1. hydroxylated (001) face of monoclinic-phase HfO2 bearing 7.6 bridging OH groups per square nanometer, Cl atom (bonded to Si; one of 2 alike) of intact adsorbed SiCl4, coverage 0.95 per nm²: r2SCAN on r2SCAN+rVV10 geometries ground-state partial charge on Cl from Bader analysis -0.73 e, Bader atomic charge q(Cl) in the core-hole final state, hole charge counted 0.02 e, change in adsorbate Bader electron population from the ground state to the core-hole state (overestimates electron transfer) 0.15, initial-state Cl 2p3/2 CLS range over like atoms (max − min) 0.20 eV
2. hexagonal lanthanum sesquioxide (space group #164), V_O-Zr_La, charge 0, spin 1/2, on the O site with 4 La at a mean 2.39 Å, about Cs symmetry, nucleus: O with 1 Zr at 2.06 Å and 3 La at 2.37 to 2.46 Å, 2.06 Å from the atom with the most spin, mean of 2 alike: HSE06 (remark: this charge is never the stable one) ¹⁷O isotropic hyperfine coupling constant -1.84 MHz, uniaxial hyperfine constant b of the oxygen-17 nucleus (A∥ = a + 2b) -4.06 MHz, net spin within the atom's Voronoi cell 0.054 electrons, site-projected net spin of p character (PAW sphere) 0.015 electrons
3. the reaction Cu(hfac)(vtms)* → Cu(hfac)* + vtms* on Al/Cu-terminated η2-CuAl(001) (axes b < c < a), hfac: hexafluoroacetylacetonate, vtms: vinyltrimethylsilane, SiC5H12: optB88-vdW//rev-vdW-DF2 (remark: the same calculation in rev-vdW-DF2 missed its lab check; it probably has a faster way to split; only an estimate, as no saddle converged) forward barrier Ea,fwd, referenced to the adsorbed reactant 0.60 eV, TS energy vs. gas-phase reactant -3.47 eV
4. 5-atom W nanocluster on the (101) face of α-cristobalite SiO2 carrying 2.4 Me3SiO groups/nm² and 2.4 OH groups/nm², lowest form found, unreacted with the surface: PBEsol (remark: the same calculation in r2SCAN+rVV10 missed its lab check; may include a change of the surface itself; an atom lies within the surface; rests on an intact structure that is metastable against reacting with the surface; a lower structure may have been missed) Eb/n relative to isolated adatoms (positive = attractive) 4.90 eV, energy to remove one atom from the cluster as an isolated adatom 6.84 eV, ΔE per atom relative to bulk metal 3.88 eV, cohesive energy per atom of the adsorbed cluster, including its bonding to the surface, vs. free atoms (positive = bound) 5.26 eV
5. reaction TiCpCl3* → TiCl3* + (Cp)* on Al-terminated γ-TiAl(110) precovered with 5.8 C2H5 per nm², 1.37 nm² cell: optB88-vdW//rev-vdW-DF2 (remark: the same calculation in rev-vdW-DF2 missed its lab check on clean surfaces' barriers; the surface itself rearranges; the layer rearranges into a higher form than its reference, and a lower one may exist; may include a further rebuilding of the surface; only an estimate, as no saddle converged; it binds differently on the clean surface; the clean surface's value is doubtful) transition-state destabilization relative to the clean surface, both energies referenced to the gas (positive = less stable) 3.07 eV
6. unmodified RuAl (110) surface, ordered monolayer of the alkyne C10H18 (R-C≡CH → RCC* + ½ H2, R = octyl), 5.32 molecules per nm², 2 per cell: BEEF-vdW on rev-vdW-DF2 geometries (remark: this kind of calculation missed its lab check; r2SCAN+rVV10's magnetism here may be an artefact; such changes were mostly too negative) Φ_coated − Φ_uncoated -1.19 eV
7. Os (space group P63/mmc), C trapped at a vacancy, C next to 5 Os: r2SCAN+rVV10 on rescaled r2SCAN geometries (remark: not checked against measurements) interstitial C–vacancy binding energy without zero-point correction (positive = attractive) 1.88 eV, C–vacancy binding energy (relative to interstitial C, positive for attraction, with r2SCAN ZPE correction) 1.90 eV
8. rutile tin(IV) oxide (space group #136), Cr_Sn, net spin 1 μB at charge +1 and 2 μB at charge 0: r2SCAN + one-dimensional multiphonon theory with HSE06 coupling (remark: the spin is unsure; the carrier changes its orbital on the way; other routes probably dominate; such values missed their lab check badly, and real capture can be far faster) direct nonradiative multiphonon electron capture cross section at room temperature, initial charge state +1 3.8e-21 cm², direct nonradiative multiphonon hole capture cross section at room temperature, initial charge state 0 1.9e-19 cm²
9. Si(111) with a single bromine atom chemisorbed on each first-layer silicon atom, etch step (*Si)3SiBr + MeOH(g) → (*Si)3Si(OCH3) + HBr(g) (MeOH replacing Br), 1.15 nm² cell: HSE06-D3(BJ)//r2SCAN+rVV10 with a CCSD(T) cluster correction (remark: not checked against measurements) adsorption energy ΔE_ads of the unreacted species (more negative = more strongly bound) -0.22 eV, ΔE (separated reactants → separated products) 0.13 eV, reaction energy from separated reactants to adsorbed products -0.09 eV, energy required to desorb the volatile reaction product 0.22 eV
10. interstitial O near the interface of SiO2 on 4H-SiC(11-20), 1.0 Å into the amorphous SiO2 from interface 2, bonded to 2 Si at charge +2, bonded to 2 Si at charge -2: TASK (remark: one site in one model; a metastable level in HSE06; its rebonding leaves an atom further out short of a bond; the same calculation in HSE06 missed its lab check) (0/-1) charge transition level above the VBM of 4H-SiC 2.60 eV, (-1/-2) charge transition level above the VBM of 4H-SiC 1.49 eV
11. low-density amorphous structure of InGaZnO4 at 5.24 grams per cubic centimetre, O atom (neighbours Zn at 1.95 Å (which has 4 O), Zn at 1.96 Å (3 O), Zn at 2.05 Å (3 O), In at 2.13 Å (5 O); 3.35 Å from the defect) at an O vacancy (charge 0; the missing O was bonded to 1 In and 2 Zn; nearest metals Zn at 1.6 Å, In at 1.8 Å, Zn at 2.1 Å, Zn at 3.8 Å and In at 4.0 Å), 1 eV broadening, energy scale calibrated to ZnO's measured peak: r2SCAN with a full core hole (remark: such values missed their lab check; a learned potential made the glass) O K-edge absorption onset at a cross section of 0.25 Mb 531.72 eV, O K-edge XAS intensity-weighted average energy (IWAE, 528–548 eV) 538.71 eV, O K-edge XAS peak position (1st of 4 peaks) 533.8 eV, position of the 2nd of 4 oxygen K-edge absorption peaks 538.6 eV, position of the 3rd of 4 oxygen K-edge X-ray absorption peaks 539.8 eV, O K-edge XAS peak position (4th of 4 peaks) 544.6 eV
12. c-diindium trioxide, O_i-Ti_In, charge +2, spin 1/2, on the In site with 6 O at a mean 2.19 Å, about C1 symmetry, nucleus: In with 6 O at 2.08 to 2.29 Å, 3.21 Å from the atom with the most spin: PBEsol on HSE06 geometries (remark: the isotropic part lacks core polarization) indium-115 isotropic HFC constant -20.0 MHz, b(¹¹⁵In) (A∥ = a + 2b) -0.37 MHz
13. unpassivated GaSb(110) surface, etch step *Ga + *SbH2 + HBr(g) → *Ga-Br + SbH3(g) (HBr turning SbH2 into SbH3; once the site has reacted with 2 HBr), 1.58 nm² cell: RPBE//r2SCAN+rVV10 (remark: not checked against measurements; a better way to the gas may need less; a higher saddle may lie on the way; the barrier may be largely the molecule's release from another site; the saddle covers only a later part of the step) overall Ea (max. rise from any state to a later one, incl. desorption) 0.65 eV
14. clean Cu(110) surface, band of the antisymmetric deformation of CH3 bonded to Si (mixed with the umbrella of CH3 bonded to N; 6 modes per cell) at the reacting site after the step SiMe3(NMe2) → SiMe3* + NMe2*, 1.1 nm² cell: rev-vdW-DF2 (remark: such values missed their lab check in r2SCAN+rVV10; the product may have lower forms) ω_harm (intensity-weighted mean) 1392 1/cm
15. single magnesium adatom at a close-packed step of Au(100): transition-state theory on PBEsol with r2SCAN+rVV10's prefactor (remark: the same calculation in r2SCAN+rVV10 missed its lab check on barriers; the prefactor is assumed, and may be tenfold off) exchange rate per path for step descent at 25 °C 1.5e+06 s⁻¹, exchange rate per path for step descent at 100 °C 3.1e+07 s⁻¹, exchange rate per path for step descent at 250 °C 1e+09 s⁻¹, exchange rate per path for step descent at 400 °C 7.1e+09 s⁻¹
16. aluminium nitride, Cr_Al, charge 0, spin 3/2, about Cs symmetry, nucleus: Al with 4 N at 1.89 to 1.90 Å, 3.11 Å from the atom with the most spin, mean of 2 alike: r2SCAN on HSE06 geometries (remark: the isotropic part lacks core polarization) a_iso(²⁷Al) 6.86 MHz, b(²⁷Al) = (A∥ − A_iso)/2 0.75 MHz
17. yttrium platinum germanide YPtGe2 (space group #71), r2SCAN structure, axes a < b < c: LAK + Boltzmann transport with a constant mean free path (remark: the same calculation in r2SCAN missed its lab check; so anisotropic that a polycrystal's value can lie far from the mean) low-field ordinary Hall constant at 295 K for a field applied along the a direction (positive if hole-like) 7.49 ×10⁻¹⁰ m³/C, normal Hall coefficient at 295 K (low field along b, negative for n-type conduction) 3.25 ×10⁻¹⁰ m³/C, ordinary Hall coefficient R0 in the low-field limit (T = 295 K, H ∥ c, negative for electrons) 8.60 ×10⁻¹⁰ m³/C, ordinary Hall coefficient R0 in the weak-field limit at 295 K, averaged over directions (negative for electron-like carriers) 6.45 ×10⁻¹⁰ m³/C
18. zinc-blende ZnS(110) with one H2S per top-layer Zn, one third dissociated to SH + H, N atom (in C5H16NSi, which has no bond to the surface; bonded to H, 2 C and Si; donating an H bond to S) of reacted SiMe3(NMe2) (turned into C5H16NSi (with H from the slab, with no bond to the surface)), coverage 0.82 per nm²: r2SCAN on r2SCAN+rVV10 geometries (remark: the surface is metastable, as it has a lower form; other products may be lower) ground-state partial charge on N from Bader analysis -1.41 e, Bader atomic charge q(N) in the core-hole final state, hole charge counted -1.31 e, change in adsorbate Bader electron population from the ground state to the core-hole state (overestimates electron transfer) 0.19
19. gas-phase formation of TiCl2I2 and HCl from TiCl3I and HI by protonolysis: ωB97X-D3(BJ) Ti-I distance (new bond, first product) 2.49 Å, first-product Mayer bond order for the newly created Ti–I bond 1.31, partial atomic charge (Hirshfeld) on Ti in product 1 0.29 e, d(H–Cl) of the new bond in the second product 1.28 Å, Mayer bond index for the H-Cl bond formed in the second product 0.99
20. Ru diffusion along the Σ5 (210)[001] symmetric tilt grain boundary in fcc Rh: r2SCAN (remark: this method missed its lab check; not relaxed in its magnetic state) E_segr vs the solute in its ground-state site in bulk Rh (<0 = bound) -0.06 eV
21. amorphous Ga-Zn-O with Ga:Zn = 1:2, O atom (bonded to 1 Ga and 3 Zn; 3.38 Å from the defect) at an O vacancy (charge 0; the missing O was bonded to 4 Zn; nearest metals Zn at 1.4 Å, Zn at 1.4 Å, Zn at 1.7 Å, Zn at 3.1 Å and Zn at 3.4 Å): LAK on r2SCAN geometries (remark: such values missed their lab check; a learned potential made the glass; the sign means little, as η is near 1) nuclear quadrupole coupling constant C_Q of ¹⁷O -1.87 MHz
22. amorphous In-Zn-O with In:Zn = 1:2, O atom (bonded to 2 In and 2 Zn; 3.08 Å from the defect) at an O vacancy with one H 2.9 Å away (charge -1; as H on metal; the missing O was bonded to 4 Zn; the metals nearest to the vacant site are Zn at 1.5 Å, Zn at 1.6 Å, Zn at 1.8 Å, Zn at 2.3 Å and Zn at 3.2 Å): HSE06 on r2SCAN geometries (remark: such values missed their lab check; a learned potential made the glass; it may ionize in a larger cell; metals trap two of the electrons, and in HSE06 such forms are almost never as stable as charge +1; the sign means little, as η is near 1) nuclear quadrupole coupling constant C_Q of ¹⁷O 2.10 MHz
23. hydroxylated alpha-phase Al2O3 (0001) with 15.3 × 10¹⁴ bridging OH groups per cm², O atom (bonded to C and Al; accepting an H bond from O; one of 3 alike) of intact adsorbed Al(OMe)3, coverage 0.73 per nm²: r2SCAN+rVV10 interatomic distance between bonded O and C atoms 1.41 Å, interatomic distance between bonded O and Al atoms 1.74 Å, H···acceptor distance of the hydrogen bond accepted from O 1.99 Å, z − z(top heavy atom of the adsorbate-free surface) 2.4 Å
24. unmodified GaN (10-10) surface, ordered monolayer of the carboxylic acid C7H5F9O2 (R-COOH → RCOO* + H*, R = 1H,1H,2H,2H-perfluorohexyl, H* on a surface anion): r2SCAN+rVV10 on rev-vdW-DF2 geometries (remark: this kind of calculation missed its lab check) most stable coverage by energy per molecule (among 2.03, 2.43 and 3.04) 2.03 molecules/nm²
25. V/1H-WSe2 free-standing monolayer with two adjacent top-face Se monovacancies (one V atom): r2SCAN+rVV10 (remark: this method missed its lab check) E_sheet + E_free atom − E_sheet+atom at the most stable site 4.13 eV, transition-state energy relative to the isolated atom, for passage through the sheet -1.32 eV, adsorption energy at the most stable site relative to bulk V, negative if more stable than the bulk 0.78 eV, saddle-point energy for V permeation through the sheet, relative to bulk V 3.59 eV, ΔE at the most stable site, relative to an adatom on the defect-free sheet -2.58 eV, energy change from an adatom on the pristine sheet to the transition state for crossing the sheet 0.22 eV
26. hafnium zirconate (space group #7), Sc_Hf-Al_Hf, polar orthorhombic phase, Hf and Zr in alternate (001) planes, charge -1, spin 1/2, about C1 symmetry, nucleus: O with 1 Sc at 2.04 Å, 1 Zr at 2.11 Å and 1 Hf at 2.16 Å, 2.81 Å from the atom with the most spin: HSE06 (remark: this charge is never the stable one) ¹⁷O principal hyperfine coupling constant (smallest in magnitude) -1.82 MHz, intermediate-magnitude principal value of the ¹⁷O hyperfine tensor -1.96 MHz, ¹⁷O principal hyperfine coupling constant (largest in magnitude) -20.0 MHz, core correction A1c to the ¹⁷O Fermi-contact hyperfine coupling 4.95 MHz
27. beta-trisilicon tetranitride, V_N-Ge_Si, in its lowest form at each charge: HSE06 (remark: the supercell may bias an open shell's anisotropy; not checked against measurements) slope of the defect formation energy versus biaxial strain in the (001) plane (tensile positive) for charge state 0 -30 meV/%, dE_f/dε for uniaxial stress ∥ [100] (ε > 0 in tension, q = 0, min. over orientations) -121 meV/%, strain sensitivity of the defect formation energy under [100] uniaxial tensile stress, signed maximum over orientations (q = 0) 64 meV/%
28. hydroxyl-covered wurtzite-type ZnO(0001) bearing 5.6 bridge-bonded OH groups per square nanometer, Ga atom (in C4H10Ga; bonded to 2 C, and to 2 O of the surface) of reacted GaEt3 (split into C4H10Ga (on O) and C2H5 (on Zn)), coverage 0.92 per nm²: HSE06 ΔSCF on r2SCAN+rVV10 geometries (remark: not checked against measurements; the slab has an unscreened polarization field; other products may be lower) core-electron binding-energy shift, Ga 2p3/2, relative to Ga bonded to 3 C in GaEt3 gas -2.99 eV
29. SiH3SiH2 adsorbed on Ru/Si-terminated CsCl-type RuSi(110) precovered with 2.1 tmm per nm², 0.97 nm² cell, tmm: trimethylenemethane: rev-vdW-DF2 (remark: this method missed its lab check on clean surfaces; a bond is so stretched that an adsorbate may be little more than its pieces) formation energy referenced to gas-phase SiH4 and H2 -2.42 eV
30. amorphous multicomponent oxide with In, Ga and Zn cations in a mole ratio of 5:1:3, Zn atom (bonded to 5 O at 2.03 to 2.12 Å), defect-free, quenched sample 5: r2SCAN (remark: such values missed their lab check; a learned potential made the glass) QCC C_Q for Zn-67 16.2 MHz, quadrupole asymmetry parameter η 0.32
31. BeSe (space group F-43m), in shear on (111) along [1-10], other stresses relaxed: RPBE (remark: not checked against measurements) engineering shear strain γ at the ideal shear strength 35 %
32. wolfram (space group #229), substitutional In on the W site at the 1/2⟨111⟩ 71° mixed dislocation, Burgers vector 1/2⟨111⟩, line along ⟨111⟩, glide plane (110), one defect per 8.2 Å of line: PBEsol shortest interatomic distance to In in the bulk crystal 2.79 Å, net charge on the indium atom from Löwdin population analysis, in the bulk -0.75 e